Task: estimate the r2SCAN+rVV10 result for 3R-MoSeS (space group R3m).
Answer: electron mass m* in the basal (ab) plane 0.73 m₀ and me*[001] 0.61 m₀

Task: estimate the r2SCAN+rVV10 result for C8H6CrO4 (space group P-1, triclinic).
Answer: effective electron mass along a direction 11° from [010] 13 m₀ and effective mass mn* for electrons 12° away from the a axis 33 m₀